First-principles data

formula	symmetry	system	method	remark	result
GaS	P-6m2	-	r2SCAN+D3(BJ)	-	directionally averaged hole effective mass (harmonic mean) 0.476 m0
MnP2SnS6	C2	-	r2SCAN+rVV10	doubtful	directionally averaged hole effective mass (harmonic mean) 0.904 m0
Sr3ZrHfTiO9	Amm2	-	RPBE	-	directionally averaged hole effective mass (harmonic mean) 1.500 m0
MgCdSn2O6	Pmc21	-	DFT (PBE)	doubtful	directionally averaged hole effective mass (harmonic mean) 2.071 m0
LiSbO2	P4mm	2D sheet, 3 ML	rev-vdW-DF2	-	directionally averaged hole effective mass (harmonic mean) 0.727 m0
NaNCO	Cm	-	DFT (PBE)	-	directionally averaged hole effective mass (harmonic mean) 2.636 m0
Ca4SnPbO8	P2/m	-	DFT (PBE)	doubtful	directionally averaged hole effective mass (harmonic mean) 2.483 m0
Cs2SnICl5	I4mm	-	DFT (PBE)	-	directionally averaged hole effective mass (harmonic mean) 1.276 m0
Ge2SSe	P21/m	-	SCAN	-	directionally averaged hole effective mass (harmonic mean) 0.458 m0
r-BN	R3m	-	LDA (VWN)	-	directionally averaged hole effective mass (harmonic mean) 0.903 m0
Al5PAs4	Imm2	-	DFT (PBE)	doubtful	directionally averaged hole effective mass (harmonic mean) 0.419 m0
K2PdBrCl3	Amm2	-	DFT-LDA	doubtful	directionally averaged hole effective mass (harmonic mean) 3.236 m0
In2Al3GaSb2As4	C2	-	DFT (PBEsol)	-	directionally averaged hole effective mass (harmonic mean) 0.080 m0; ΔH_mix relative to InAl2SbAs2 (Imm2) and InGa2SbAs2 (Imm2) 7.292 meV atom⁻¹
SnSSe	C2/m	2D sheet, layer number N = 1	r2SCAN+D3(BJ)	-	directionally averaged hole effective mass (harmonic mean) 0.502 m0
Hf2ZrTiN4Br4	Fmm2	2D sheet, 2 ML	rev-vdW-DF2	-	directionally averaged hole effective mass (harmonic mean) 0.387 m0
GaAl4As5	Imm2	-	RPBE	-	directionally averaged hole effective mass (harmonic mean) 0.205 m0
Hf3S3TeSe2	P31m	-	optB88-vdW	-	directionally averaged hole effective mass (harmonic mean) 0.268 m0
SnPbGe2Bi4Te10	P1	-	GLLB-SC	-	directionally averaged hole effective mass (harmonic mean) 0.227 m0
CaMg2AsN	C2/m	-	DFT (PBE)	-	directionally averaged hole effective mass (harmonic mean) 0.319 m0; G_Hill 24.89 GPa; Young's modulus (Voigt–Reuss–Hill average) 63.48 GPa; frequency of the highest optical mode at Γ in the computed cell 551.6 cm-1; Poisson's ratio from the Hill-averaged bulk and shear moduli 0.275; longitudinal acoustic velocity (polycrystalline average) 5.432 km s⁻¹
BiSbSTe2	Pm	-	r2SCAN meta-GGA	-	directionally averaged hole effective mass (harmonic mean) 0.109 m0
B8N4As3P	R3m	-	GFN1-xTB (tight binding)	doubtful: the gap is so narrow that the bands may be inverted	directionally averaged hole effective mass (harmonic mean) 0.246 m0
NaAgLi2H8N4	C2	-	revPBE	-	directionally averaged hole effective mass (harmonic mean) 1.884 m0
InGaAlP3	P3m1	-	RPBE+D3	-	directionally averaged hole effective mass (harmonic mean) 0.249 m0
SnC3Si8	Cm	-	DFT (PBE)	-	directionally averaged hole effective mass (harmonic mean) 0.329 m0